## V_O defect in the interface region of a-La2O3 on a-SiO2, 1.2 Å into the amorphous SiO2 from interface 1, total charge 0, reaction: Si-Si + a free H atom → Si• + H-Si, or a bridge of H
r2SCAN+rVV10 results
remark: one path at one site in one model; may include a change elsewhere in the stack; the start is hardly a minimum; not checked against measurements
activation energy of the forward reaction: 0.01 eV
reaction energy: -1.24 eV

## β-Si3N4(0001) surface with 6.0 NH2/nm² and 6.0 NH/nm², reaction N-H* + Si2H6 → N-SiH2(SiH3)* + H2 (first ligand exchange), computational cell spanning 1.50 nm^2
r2SCAN+rVV10 results
H–H separation in the transition state (bond formed in the reaction): 1.25 angstrom
TS bond length of the new Si-N bond: 1.82 angstrom
saddle-point distance R(N···H) of the bond broken in the reaction: 1.16 angstrom
saddle-point distance R(Si···H) of the bond broken in the reaction: 2.01 angstrom
imaginary wavenumber of the transition state (lower limit): 972 1/cm

## the gas-phase dissociation MnCp(CO)(CNMe)⁻ → MnCp(CO)⁻ + CNMe, CNMe: methyl isocyanide
ωB97M-V//ωB97X-D3(BJ) results
remark: not checked against measurements; spin-contaminated
dissociation energy D_0: 1.37 eV

## AlIr (Pm-3m), substitutional niobium on the iridium site
DFT (r2SCAN) results
remark: not checked against measurements; the ideal crystal is unstable in this method
Nb impurity formation energy, referenced to bulk Nb and bulk Ir: 2.34 eV

## osmium (P6_3/mmc), nickel diffusion by exchange with a vacancy, substituting for Os, as a complex with a vacant Os site
DFT (r2SCAN) results
net Bader charge of the Ni atom in the transition state: 0.09 e
magnetic moment of Ni at the transition state: 0 μ_B
relaxation volume at the saddle point: -4.4 Å³
nearest nickel-osmium distance at the transition state: 2.42 angstrom

## indium gallium zinc oxide (P2/m), substitutional aluminum on the zinc site paired with an indium vacancy defect, cation-ordered model, 6-fold O-coordinated In site, mean neighbour distance 2.19 Å, spin moment 1 μB at charge -1 and 0 μB at charge -2
DD-r2SCAN results
remark: such values missed their lab check
vertical photoluminescence energy for electron capture at charge -1: 0.81 eV
vertical photoionization energy for electron emission from charge state -2: 3.29 eV
vertical emission energy for radiative capture of a hole by the defect in charge state -2: 0.79 eV
E_abs for hole photoemission to the valence band from q = -1 (vertical): 3.27 eV

## dissociation of adsorbed (CH3)2NNH2 into adsorbed N(CH3)2 and NH2 on Ir(111) with 1.9 cyclopentadienyl (Cp) per nm² already adsorbed, periodic surface cell of 1.61 square nanometres
harmonic transition-state theory on RPBE//rev-vdW-DF2 results
remark: the layer has a lower arrangement that the search missed; may be too fast, as any rise to the separated fragments isn't counted
base-10 logarithm of the forward reaction rate constant in s⁻¹ at 200 °C: 8.3
base-10 logarithm of the forward reaction rate constant in s⁻¹ at 300 °C: 9.0
base-10 logarithm of the forward reaction rate constant in s⁻¹ at 400 °C: 9.5

## amorphous In-Ga mixed oxide with a molar In-to-Ga ratio of 1:1, O atom (bonded to 2 In and 2 Ga; 2.99 Å from the defect) at an O vacancy with one H 3.0 Å away (charge +1; as H on metal; the missing O was bonded to 2 In and 2 Ga; the metals nearest to the vacant site are In at 2.2 Å, Ga at 2.4 Å, Ga at 2.4 Å, In at 2.8 Å and Ga at 3.4 Å)
HSE06 on r2SCAN geometries results
remark: such values missed their lab check; a learned potential made the glass
C_Q (e²qQ/h) of ¹⁷O: 3.86 MHz